Task: estimate the r2SCAN+D4 result for As substituting for Se in Sr$_5$Se$_4$Te [I4/m, #87] (1 out of 16).
Answer: substitution energy E$_{sub}$ 3.1 eV

Q: What does mBEEF give for Sn substituting for In (site 1 of 5) in In5GaP4Sb2 [Pm] (1 in 10) (remark: doubtful: it includes the strain energy of another functional's geometry)?
A: The substitution energy E$_{sub}$ is 1.2 eV.

Q: What does optB88-vdW give for Mo substituting for W in WFeCo$_2$ [P4/mmm, #123] (1 out of 8) (remark: doubtful: it includes the strain energy of another functional's geometry)?
A: The substitution energy E$_{sub}$ is 0.1 eV.

Q: What does PET-OMAD-S (machine-learned potential) give for Cu substituting for Zn in chalcopyrite ZnSnAs$_2$ [I-42d, #122] (1 out of 8)?
A: The substitution energy E$_{sub}$ is 0.7 eV.